Simulation summary

formula & method & remark & result \\
\hline
glassy Ge$_{49}$Te$_{32}$Se$_{19}$ & r²SCAN with HSE06's shift & a learned potential made the glass; this method failed a lab check: Tauc gap, between like materials & theoretical Tauc gap 0.475 eV \\
amorphous La58Zr42 oxide & r²SCAN with HSE06's shift & a learned potential made the glass & theoretical Tauc gap 5.215 eV; index of refraction at 633 nm 2.096 \\
glassy 74SiO$_{2}$·21TiO$_{2}$·5GeO$_{2}$ & r²SCAN with HSE06's shift & a learned potential made the glass & theoretical Tauc gap 4.993 eV; index of refraction at 633 nm 1.612 \\
amorphous Zr43Ti24Sc19Hf14 oxide & r²SCAN with HSE06's shift & a learned potential made the glass & theoretical Tauc gap 4.411 eV; index of refraction at 633 nm 2.206 \\
glassy Al$_{0.37}$Ca$_{0.32}$B$_{0.31}$O$_{1.204}$N$_{0.091}$ & r²SCAN with HSE06's shift & a learned potential made the glass & theoretical Tauc gap 5.663 eV; index of refraction at 633 nm 1.670 \\
glassy In$_{11}$Ge$_{44}$Te$_{18}$Se$_{27}$ & r²SCAN with HSE06's shift & a learned potential made the glass; this method failed a lab check: Tauc gap, between like materials & theoretical Tauc gap 0.393 eV \\
glassy 71.9TiO$_{2}$·12.4Nb$_{2}$O$_{5}$·15.7HfO$_{2}$ & r²SCAN with HSE06's shift & a learned potential made the glass & theoretical Tauc gap 4.129 eV; index of refraction at 633 nm 2.331 \\
glassy Ga$_{7}$Ge$_{13}$Te$_{80}$ & r²SCAN with HSE06's shift & a learned potential made the glass; this method failed a lab check: Tauc gap, between like materials & theoretical Tauc gap 0.744 eV \\
amorphous Si57Mg37Ge6 oxide & r²SCAN with HSE06's shift & a learned potential made the glass & theoretical Tauc gap 5.672 eV; index of refraction at 633 nm 1.575 \\
glassy 70.1ZrO$_{2}$·29.9La$_{2}$O$_{3}$ & r²SCAN with HSE06's shift & a learned potential made the glass & theoretical Tauc gap 5.276 eV; index of refraction at 633 nm 2.113 \\
glassy Zr$_{0.92}$Al$_{0.08}$O$_{0.96}$N$_{0.667}$ & r²SCAN with HSE06's shift & a learned potential made the glass & theoretical Tauc gap 3.143 eV; index of refraction at 633 nm 2.510 \\
glassy Si$_{0.69}$Mg$_{0.23}$B$_{0.08}$O$_{1.603}$N$_{0.084}$ & r²SCAN with HSE06's shift & a learned potential made the glass & theoretical Tauc gap 6.265 eV; index of refraction at 633 nm 1.543 \\